Q: What does HSE06 (partly with r2SCAN force constants) + T-matrix give for interstitial Cu (Cu_i) in rutile tin dioxide (No. 136) (+2 charge state with 1 unpaired e⁻) (remark: not checked against measurements; the defect's scattering is probably a little low; a charged defect's resonance can depend on the cell's size; leaves out scattering by the defect's spin or reorientation)?
A: The lowest frequency of resonant phonon scattering, identified from phase shifts, sharp or broad is 2.3 THz.

Task: estimate the HSE06 (partly with r2SCAN force constants) + T-matrix result for a vacancy on Al's site in wurtzite AlN (P63mc) (charge -3) (remark: not checked against measurements; the defect's scattering is probably a little low; a charged defect's resonance can depend on the cell's size; a lower structure may have been missed; this charge state may not be the stable one).
Answer: lowest frequency of resonant phonon scattering, identified from phase shifts, sharp or broad 3.7 THz

Q: What does PBEsol (partly with r2SCAN force constants) + T-matrix give for interstitial Mg (Mg_i) in zinc-blende indium phosphide (No. 216) (q = +2) (remark: not checked against measurements; the defect's scattering is probably a little low; a charged defect's resonance can depend on the cell's size)?
A: The lowest frequency of resonant phonon scattering, identified from phase shifts, sharp or broad is 2.2 THz.

Task: estimate the r2SCAN + T-matrix result for Ge replacing Be (Ge_Be) in wurtzite beryllium oxide (No. 186) (charge state q = 0) (remark: not checked against measurements).
Answer: lowest frequency of resonant phonon scattering, identified from phase shifts, sharp or broad 2.9 THz

Q: What does PBEsol (partly with r2SCAN force constants) + T-matrix give for interstitial Ti (Ti_i) in zinc-blende boron phosphide (defect charge +1, spin magnetic moment 3 μB) (remark: not checked against measurements; leaves out scattering by the defect's spin or reorientation)?
A: The lowest frequency of resonant phonon scattering, identified from phase shifts, sharp or broad is 8.4 THz.

Task: estimate the PBEsol (partly with r2SCAN force constants) + T-matrix result for a substitutional Zr dopant (Zr_Si) in diamond cubic silicon (No. 227) (charge-neutral defect, Zr displaced from the lattice site after relaxation) (remark: not checked against measurements; from a small supercell, whose images affect the defect strongly).
Answer: lowest frequency of resonant phonon scattering, identified from phase shifts, sharp or broad 2.4 THz

Q: What does PBEsol (partly with r2SCAN force constants) + T-matrix give for the Si vacancy in 4H-silicon carbide (4H, hexagonal Si site, charge state +2) (remark: not checked against measurements; the defect's scattering is probably a little low; a charged defect's resonance can depend on the cell's size; the change in the bonds probably reaches beyond the atoms calculated; from a small supercell, whose images affect the defect strongly; a lower structure may have been missed; this charge state may not be the stable one; sensitive to a small gap between the defect's levels)?
A: The lowest frequency of resonant phonon scattering, identified from phase shifts, sharp or broad is 7.4 THz.

Q: What does HSE06 (partly with r2SCAN force constants) + T-matrix give for Ru replacing In (Ru_In) in c-indium oxide (S6-symmetric In site, charge +2, 3 unpaired electrons) (remark: not checked against measurements; the defect's scattering is probably a little low; a charged defect's resonance can depend on the cell's size; leaves out scattering by the defect's spin or reorientation; the change in the bonds probably reaches beyond the atoms calculated)?
A: The lowest frequency of resonant phonon scattering, identified from phase shifts, sharp or broad is 3.2 THz.

Task: estimate the r2SCAN + T-matrix result for a vacancy on Se's site in zinc-blende ZnSe (F-43m) (charge +2) (remark: not checked against measurements; the defect's scattering is probably a little low; a charged defect's resonance can depend on the cell's size; a lower structure may have been missed; this charge state may not be the stable one).
Answer: lowest frequency of resonant phonon scattering, identified from phase shifts, sharp or broad 2.9 THz

Q: What does PBEsol (partly with r2SCAN force constants) + T-matrix give for Y replacing Si (Y_Si) in beta-silicon nitride (q = -1) (remark: not checked against measurements; the defect's scattering is probably a little low; a charged defect's resonance can depend on the cell's size; this method makes the pure crystal's conductivity far too high)?
A: The lowest frequency of resonant phonon scattering, identified from phase shifts, sharp or broad is 2.9 THz.

Q: What does r2SCAN + T-matrix give for Nb on Al's site in alpha-Al2O3 (R-3c) (charge +2) (remark: not checked against measurements; the defect's scattering is probably a little low; a charged defect's resonance can depend on the cell's size)?
A: The lowest frequency of resonant phonon scattering, identified from phase shifts, sharp or broad is 4.4 THz.

Q: What does r2SCAN + T-matrix give for Pb replacing Ga (Pb_Ga) in ZB gallium arsenide (q = +1) (remark: not checked against measurements; the defect's scattering is probably a little low; a charged defect's resonance can depend on the cell's size)?
A: The lowest frequency of resonant phonon scattering, identified from phase shifts, sharp or broad is 1.6 THz.

Task: estimate the PBEsol (partly with r2SCAN force constants) + T-matrix result for Pd replacing Mg (Pd_Mg) in rock-salt magnesium oxide (q = +2) (remark: not checked against measurements; the defect's scattering is probably a little low; a charged defect's resonance can depend on the cell's size).
Answer: lowest frequency of resonant phonon scattering, identified from phase shifts, sharp or broad 11 THz

Task: estimate the r2SCAN + T-matrix result for Se on O's site in monoclinic HfO2 (P21/c) (threefold O site, neutral, Se relaxed off the site) (remark: not checked against measurements; the host's anharmonic force constants fit less well than usual).
Answer: lowest frequency of resonant phonon scattering, identified from phase shifts, sharp or broad 3.0 THz

Q: What does PBEsol (partly with r2SCAN force constants) + T-matrix give for interstitial Fe (Fe_i) in wurtzite indium nitride (No. 186) (defect charge +2, spin magnetic moment 4 μB) (remark: not checked against measurements; the defect's scattering is probably a little low; a charged defect's resonance can depend on the cell's size; leaves out scattering by the defect's spin or reorientation; the host's gap nearly or wholly closes in this functional)?
A: The lowest frequency of resonant phonon scattering, identified from phase shifts, sharp or broad is 4.3 THz.

Task: estimate the r2SCAN + T-matrix result for C replacing Zn (C_Zn) in B4 zinc oxide (relaxed off-site C configuration, +2 charge state) (remark: not checked against measurements; the defect's scattering is probably a little low; a charged defect's resonance can depend on the cell's size; rough, as an atom is too loosely held to be harmonic).
Answer: lowest frequency of resonant phonon scattering, identified from phase shifts, sharp or broad 1.3 THz

Q: What does r2SCAN + T-matrix give for interstitial Si (Si_i) in alpha-gallium oxide (q = +4) (remark: not checked against measurements; the defect's scattering is probably a little low; a charged defect's resonance can depend on the cell's size)?
A: The lowest frequency of resonant phonon scattering, identified from phase shifts, sharp or broad is 3.2 THz.

Q: What does HSE06 (partly with r2SCAN force constants) + T-matrix give for W replacing Ga (W_Ga) in rhombohedral indium gallium zinc oxide (ZnInGaO4) (No. 160) (modeled as ordered, charge state q = +3) (remark: not checked against measurements; the defect's scattering is probably a little low; a charged defect's resonance can depend on the cell's size; the real, disordered material conducts heat much less well)?
A: The lowest frequency of resonant phonon scattering, identified from phase shifts, sharp or broad is 3.0 THz.

Q: What does r2SCAN + T-matrix give for Pd on C's site in C (Fd-3m) (charge -1, 3 unpaired electrons) (remark: not checked against measurements; leaves out scattering by the defect's spin or reorientation)?
A: The lowest frequency of resonant phonon scattering, identified from phase shifts, sharp or broad is 5.6 THz.

Q: What does r2SCAN + T-matrix give for B on Zn's site in ZnTe (F-43m) (charge +1) (remark: not checked against measurements; the defect's scattering is probably a little low; a charged defect's resonance can depend on the cell's size)?
A: The lowest frequency of resonant phonon scattering, identified from phase shifts, sharp or broad is 2.5 THz.

Q: What does HSE06 (partly with r2SCAN force constants) + T-matrix give for F replacing N (F_N) in wurtzite gallium nitride (No. 186) (q = +2) (remark: not checked against measurements; the defect's scattering is probably a little low; a charged defect's resonance can depend on the cell's size)?
A: The lowest frequency of resonant phonon scattering, identified from phase shifts, sharp or broad is 3.1 THz.

Task: estimate the PBEsol (partly with r2SCAN force constants) + T-matrix result for Pd replacing Ge (Pd_Ge) in zinc-blende GeSi (No. 216) (modeled as ordered, uncharged defect) (remark: not checked against measurements; rough, as its electronic state depends on the k-points; the real, disordered material conducts heat much less well; the force constants are rough).
Answer: lowest frequency of resonant phonon scattering, identified from phase shifts, sharp or broad 1.1 THz

Q: What does r2SCAN + T-matrix give for the P vacancy in zinc-blende aluminum phosphide (No. 216) (q = +3) (remark: not checked against measurements; the defect's scattering is probably a little low; a charged defect's resonance can depend on the cell's size; a lower structure may have been missed; this charge state may not be the stable one)?
A: The lowest frequency of resonant phonon scattering, identified from phase shifts, sharp or broad is 4.3 THz.